At the rVV10 level, ZrTiSe4 [P2/m] shows a lowest optical-branch frequency at the BZ center (negative for an imaginary mode) of -73.28 1/cm. At the LDA+U level, SrCoO6Br [P312] shows a lowest optical-branch frequency at the BZ center (negative for an imaginary mode) of 133.7 1/cm, an average ε∞ of 4.829 and an orientationally averaged refractive index in the long-wavelength limit of 2.197. At the MACE-MPA-0 (machine-learned potential) level, BaSrTe2 [R-3m] (+3% uniaxial strain along [11-20]) shows a lowest optical-branch frequency at the BZ center (negative for an imaginary mode) of 73.36 1/cm. According to PBEsol, Cs2NaAlF6 [Fm-3m] has a lowest optical-branch frequency at the BZ center (negative for an imaginary mode) of 81.94 1/cm, an average ε∞ of 2.329, an orientationally averaged refractive index in the long-wavelength limit of 1.526 and a birefringence (ne − no) of 0.000. At the HSE06+D3(BJ) level, zirconium(IV) molybdate (ZrMo2O8) [C2/m] (+1.12% [100]/[010] shear strain) shows a lowest optical-branch frequency at the BZ center (negative for an imaginary mode) of 56.60 1/cm. At the PET-OMat-S (machine-learned potential) level, AuAs [P21/m] shows a lowest optical-branch frequency at the BZ center (negative for an imaginary mode) of 32.62 1/cm. According to r2SCAN, potassium metagallate (KGaO2) [Pna21] has a lowest optical-branch frequency at the BZ center (negative for an imaginary mode) of 62.81 1/cm. At the r2SCAN level, Hg2SeS [C2/m] shows a lowest optical-branch frequency at the BZ center (negative for an imaginary mode) of -62.78 1/cm. At the Stillinger-Weber (force field) level, Cd2Zn5S4Se3 [R3m] shows a lowest optical-branch frequency at the BZ center (negative for an imaginary mode) of 34.05 1/cm. According to r2SCAN+D3(BJ), Al2GeO5 [Cmcm] has a lowest optical-branch frequency at the BZ center (negative for an imaginary mode) of 163.4 1/cm, an average ε∞ of 3.171 and an orientationally averaged refractive index in the long-wavelength limit of 1.781. At the PBEsol level, Hf2V2N3 [I4/mmm] shows a lowest optical-branch frequency at the BZ center (negative for an imaginary mode) of 146.4 1/cm, a basal-plane resistivity due to electron-phonon scattering at 300 K of 39.98 μΩ-cm, a phonon-limited resistivity along the c axis at 300 K of 24.36 μΩ-cm, an e-ph coupling constant of 0.539 and a conduction-electron mean free path at 300 K of 3.893 nm. At the PBEsol level, SrGeSO6 [P312] shows a lowest optical-branch frequency at the BZ center (negative for an imaginary mode) of 130.6 1/cm, an average ε∞ of 3.424, an orientationally averaged refractive index in the long-wavelength limit of 1.850 and a birefringence (ne − no) of -0.139.